Calculated properties

crystal & symmetry & system & method & remark & result \\
\hline
sapphire (Al$_{2}$O$_{3}$) & - & C$_{Al}$-Y$_{Al}$, charge +2, C1 symmetry, local vibrational mode: the 3rd highest of 3, mostly of atoms other than the defect's C & DFT-r2SCAN & - & share of the mode's kinetic energy (on an O 1.29 Å from the defect's C, the higher in share of 2 such) 0.33; share of the mode's kinetic energy (on an O 1.30 Å from the defect's C) 0.33; share of the mode's kinetic energy (on an O 1.29 Å from the defect's C, the lower in share of 2 such) 0.33 \\
2H-AlN & - & Hf$_{Al}$-N$_{i}$, charge +1, C1 but nearly Cs symmetry, local vibrational mode: the only one, mainly a stretch of N-N & DFT-r2SCAN & the structure changed as it relaxed & share of the mode's kinetic energy (on an N 1.36 Å from the defect's N) 0.51; share of the mode's kinetic energy (on the defect's N) 0.47; angle of the motion from the c axis (for the defect's N) 82 degrees \\
baddeleyite (ZrO$_{2}$) & - & C$_{O}$-Ge$_{Zr}$, charge +4, at a 3-fold site of O, C1 symmetry, local vibrational mode: the highest of 3, mainly a stretch of O-C & DFT-r2SCAN & - & share of the mode's kinetic energy (on the defect's C) 0.65; share of the mode's kinetic energy (on an O 1.26 Å from the defect's C) 0.34 \\
ZB InP & - & Mg$_{In}$-Si$_{In}$, charge 0, Cs symmetry, local vibrational mode: the 8th highest of 12 found about its light atoms, in a phonon gap & DFT-r2SCAN & further local modes may be missing & share of the mode's kinetic energy (on a P 2.28 Å from the defect's Si) 0.19; share of the mode's kinetic energy (on the defect's Mg) 0.18; share of the mode's kinetic energy (on the defect's Si) 0.16; share of the mode's kinetic energy (on a P 2.31 Å from the defect's Si) 0.08; share of the mode's kinetic energy (on a P 2.54 Å from the defect's Mg) 0.04; share of the mode's kinetic energy (on a P 2.32 Å from the defect's Si, the higher in share of 2 such) 0.04 \\
HfZrO$_{4}$ & Pc & Si$_{Hf}$-Si$_{Hf}$, polar orthorhombic phase, Hf and Zr in alternate (001) planes, charge 0, C1 symmetry, local vibrational mode: the 2nd highest of 3 found about its light atoms, mainly a stretch of O-Si & DFT-r2SCAN & may lie within the host's longitudinal optical band & share of the mode's kinetic energy (on an O 1.71 Å from the defect's Si, the lower in share of 2 such) 0.02 \\
wurtzite GaN & P63mc & P on N's site next to interstitial Ga, charge +1, C1 symmetry, local vibrational mode: the 3rd highest of 4 found about its light atoms, in a phonon gap & DFT-r2SCAN & - & share of the mode's kinetic energy (on the defect's P) 0.72; share of the mode's kinetic energy (on a Ga 2.30 Å from the defect's P) 0.12; share of the mode's kinetic energy (on a Ga 2.25 Å from the defect's P) 0.09; angle of the motion from the c axis (for the defect's P) 73 degrees \\
3C-SiC & - & B$_{Si}$-P$_{Si}$, 3C polytype, charge 0, Cs symmetry, local vibrational mode: the 2nd highest of 4, mostly of atoms other than the defect's P and B, in a phonon gap & DFT-r2SCAN & - & share of the mode's kinetic energy (on a C 1.84 Å from the defect's P) 0.03 \\